LDA on r²SCAN+rVV10 geometries gives a shorted capacitor of wurtzite Al0.67Sc0.33N (0001) between Al(111) electrodes (8 cation planes thick, ordered alloy with zigzag chains of the rarer cation, fcc Al strained to fit the film, abrupt single-domain model, with 1 N added for each outermost cation at its top interface, polarized toward the top interface) (remark: not checked against measurements; an electrode reconstructed; an electrode reconstructed in the reference capacitor; includes any change in the interface's reconstruction) an energy change from the stoichiometric interface (relative to N2 at 0 K, uncorrected) of -2.62 eV per N added.
PBEsol on r²SCAN+rVV10 geometries gives a wurtzite Al0.67Sc0.33N(0001) capacitor with short-circuited Pt(111) electrodes (8 cation planes thick, ordered alloy with zigzag chains of the rarer cation, fcc Pt strained to fit the film, abrupt single-domain model, with 1/3 N added for each outermost cation at its top interface, polarized toward the top interface) (remark: not checked against measurements; includes any change in the interface's reconstruction) an energy change from the stoichiometric interface (relative to N2 at 0 K, uncorrected) of 0.17 eV per N added.
PBEsol with a finer k-mesh on r²SCAN+rVV10 geometries gives a shorted thin-film capacitor of wurtzite-structured Al0.67Sc0.33N(0001) with Ti-terminated TiN(111) as top and bottom electrodes (8 cation planes thick, ordered alloy with zigzag chains of the rarer cation, rock-salt TiN strained to fit the film, abrupt single-domain model, with 2/3 N added for each outermost cation at its top interface, polarized away from the top interface) (remark: not checked against measurements; the electrode is strained by up to 5.6%; an electrode reconstructed; includes any change in the interface's reconstruction) an energy change from the stoichiometric interface (relative to N2 at 0 K, uncorrected) of -0.88 eV per N added.